Computed values

Within DFT-r2SCAN, MgHfAu₆ (C2/m) is found to have an intensity reflection coefficient at 450 nm of 55 %, an intensity reflection coefficient at 550 nm of 58 %, an intensity reflection coefficient at 633 nm of 63 % and an intensity reflection coefficient at 650 nm of 64 %.